Computed values

formula  case  functional  remark  core-level O 1s binding energy (from the vacuum level of the adsorbate-free surface, calibrated to one measured line) [eV]  core-level O 1s binding-energy shift (relative to the substrate's own line) [eV]  initial-state part of the O 1s shift (relative to the substrate's own line) [eV]  final-state (screening) part of the O 1s shift (relative to the substrate's own line) [eV]
α-cristobalite SiO2(101) slab with single (Q3) silanols at a coverage of 4.9 nm⁻²  surface O atom (bonded to Si, and to Hf of the adsorbate; 0.3 Å below the adsorbate-free surface's top heavy atom) beside the adsorbed product of the step Hf-O-H* + SiH(NMe2)3 → Hf-O-SiH(NMe2)2* + HNMe2 (earlier: HfCl4 binds at O-H and loses Cl as HCl, then H2O replaces the grafted group's Cl with OH, releasing HCl (three times)), surface concentration Γ = 0.61 nm⁻²  r2SCAN ΔSCF on r2SCAN+rVV10 geometries  its lab check passed, but had no case like this; the product may have lower forms  536.86  -1.11  -0.54  -0.57